Calculated properties

crystal & case & functional & remark & result \\
\hline
rupture of the Hf-O bond in Hf(OH)3-OZr(OH)3, a doped or mixed HfO2 cluster model, by HCl (aq) & reactants plus 3 explicit H2O, preformed etchant complex conc. 1 M, incoming group attaches to the metal first & r²SCAN-D4/SMD//B3LYP-D4 & this method missed its lab check; the metal has fewer neighbors than in many solids, so may react far more easily than its film; the metal may hold too few waters; ωB97M-V's barriers on metals are below measured ones; forms with a further bridge, which can be much lower, were left out & Gibbs energy barrier at 25 °C (largest rise from the reactants or any minimum reached first) 51.2 kJ/mol; log10 of the Eyring rate per bond in s⁻¹ (25 °C, 1 mol/L of preassociated etchant) 3.8 \\
Si-Br bond cleavage in SiH2(SiH3)-Br (cluster model of halogen-etched Si) by aqueous HF2⁻ & extra explicit waters: 3, etchant: 1 M, mechanism: associative & PBE0-D3(BJ)/SMD//B3LYP-D4 & this method missed its lab check; rough, as its top isn't a saddle & Gibbs energy barrier at 25 °C (largest rise from the reactants or any minimum reached first) 30.6 kJ/mol; log10 of the Eyring rate per bond in s⁻¹ (25 °C, 1 mol/L of etchant) 7.4 \\
H3PO4-assisted reaction of H2O with Si(SiH3)(OH)2-H (Si cluster model) that breaks the Si–H bond in aqueous solution & extra explicit waters: 3, etchant: 1 M, mechanism: associative & ωB97M-V/C-PCM//B3LYP-D4 & this method missed its lab check & Gibbs energy barrier at 25 °C (largest rise from the reactants or any minimum reached first) 92.3 kJ/mol; log10 of the Eyring rate per bond in s⁻¹ (25 °C, 1 mol/L of etchant) -3.4 \\
cleavage of the Si–C bond in Si(OH)3-CH3, a molecular model of low-k organosilicate glass, by the F⁻ ion in water & no further explicit waters, etchant at 1 mol/L, associative path & r²SCAN-D4/SMD//B3LYP-D4 & this method missed its lab check; B3LYP-D4 and ωB97M-V disagree, so the saddle may be misplaced; with so few waters the barrier may be far off & Gibbs energy barrier at 25 °C (largest rise from the reactants or any minimum reached first) 109.0 kJ/mol; log10 of the Eyring rate per bond in s⁻¹ (25 °C, 1 mol/L of etchant) -6.3 \\